DFT (r2SCAN) gives trigonal ordered Mg₀.₅Zn₀.₅O (P3m1) a shear modulus of 46 GPa and an elastic modulus of 125 GPa.

r2SCAN+rVV10 predicts that hexagonal NdRh₆Sb₄ (P6̄m2) has a shear modulus of 53 GPa and an elastic modulus of 145 GPa.

r2SCAN+U gives monoclinic FeLi₄O₆Sb (C2) a shear modulus of 66 GPa and an elastic modulus of 164 GPa.

DFT (r2SCAN) gives monoclinic Na₃SiTe₃ (P2₁/c) a shear modulus of 10 GPa and an elastic modulus of 25 GPa.

DFT (r2SCAN) gives hexagonal C₂PtTi₃ (P6₃/mmc) a shear modulus of 98 GPa and an elastic modulus of 256 GPa.

DFT (r2SCAN) gives langasite-type Ca₃Ga₃O₁₄Si₂Ta a shear modulus of 41 GPa and an elastic modulus of 110 GPa.

DFT (r2SCAN) gives monoclinic IrO₆Sr₃ (P2₁/c) a shear modulus of 48 GPa and an elastic modulus of 126 GPa.

DFT (r2SCAN) predicts that orthorhombic B₂Mo₂Ni (Immm) has a shear modulus of 196 GPa and an elastic modulus of 486 GPa.

DFT (r2SCAN) predicts that orthorhombic Gd₂O₅Zr (Cmcm) has a shear modulus of 44 GPa and an elastic modulus of 120 GPa.

r2SCAN+rVV10 gives hexagonal IrRu₅ (P6̄2m) a shear modulus of 214 GPa and an elastic modulus of 535 GPa.

DFT (r2SCAN) gives hexagonal GeLi₈O₆ (P6₃cm) a shear modulus of 57 GPa and an elastic modulus of 138 GPa.

r2SCAN+rVV10 predicts that tetragonal CaCuFS (P4/nmm) has a shear modulus of 43 GPa and an elastic modulus of 111 GPa.